Calculated properties

Y2Zr3IrPt2 (Cmcm) by r²SCAN → formation energy -0.9 eV per atom
CsAlTiO4 (F-43m) by r²SCAN → formation energy -3.1 eV per atom
AgEuP (P63/mmc) by r²SCAN → formation energy -0.9 eV per atom
rock salt BiLa by r2SCAN+rVV10 → formation energy -1.3 eV per atom [lab value: formation enthalpy -53 kcal/mol (NaCl type)]
MgH2F4 (Fdd2) by r²SCAN → formation energy -2.6 eV per atom
K2ZrBr2Cl4 (C2/m) by r2SCAN+rVV10 → formation energy -2.1 eV per atom
PtSnSb (P213) by PBEsol → formation energy -0.4 eV per atom
ZnK2Ge2O6 (C2221) by r²SCAN → formation energy -1.9 eV per atom
1T-Sc2CCl2 by r²SCAN → formation energy -1.8 eV per atom
ThIr3B2 (P6/mmm) by r2SCAN+rVV10 → formation energy -0.7 eV per atom
ScTe5 (Fmm2) by r2SCAN+rVV10 → formation energy -0.5 eV per atom
TaSe2I2 (P-1) by HSE06+D3 → formation energy -0.6 eV per atom
La2Ni2In (P4/mbm) by r²SCAN → formation energy -0.4 eV per atom
Pb3Pd5K (P4/mmm) by r²SCAN → formation energy -0.3 eV per atom
Yb5Rb2Si12 (P-4m2) by r2SCAN+rVV10 → formation energy -0.5 eV per atom
AlCsO2 (Fd-3m) by r²SCAN → formation energy -2.8 eV per atom
VON (P4/nmm) by r2SCAN+D4 → formation energy -1.6 eV per atom
post-aragonite BaCO3 by r²SCAN → formation energy -2.4 eV per atom [lab value: BaCO3 (witherite, Pnma): formation enthalpy -1216.3 kJ/mol, or -2.5212 eV/atom (298 K)]
Ir4Lu3La (P4/mmm) by r²SCAN → formation energy -0.9 eV per atom
YAcS2 (R-3m) by r²SCAN → formation energy -2.3 eV per atom
MnNi2NaO6 (R3) by r2SCAN+U → formation energy -1.2 eV per atom
Sc2AgNaO4 (R-3m) by r²SCAN → formation energy -2.7 eV per atom
RhNbSb (Pnma) by r²SCAN → formation energy -0.4 eV per atom
Ba2NaH5 (Cccm) by r²SCAN → formation energy -0.5 eV per atom